First-principles data

With ωB97M-V//r2SCAN+rVV10, we obtain for the reaction AlBr* + F* + HBr(g) → AlBr2* + HF(g) at a top Al atom (originally bonded to 3 F and 3 O) on fluorinated α-Al2O3(0001), with 10.2 F per nm² (in a rebuilt form of the surface, 1.37 nm² cell) (remark: not checked against measurements; the starting site has a lower form; the surface has many rebuilt forms, and lower ones may exist) a reaction energy of ligand uptake of 0.30 eV. With ωB97M-V//r2SCAN+rVV10, we obtain for the reaction Hf(HCOO)3* + F* + HCOOH(g) → Hf(HCOO)4* + HF(g) at a top Hf atom (originally bonded to 5 F and 1 O) on amorphous HfO2 (6.7 F nm⁻²) (1.19 nm² cell) (remark: not checked against measurements; a state may be metastable; one patch of a glass that a learned potential made; the surface is metastable, as it has a lower form) a reaction energy of ligand uptake of 0.21 eV.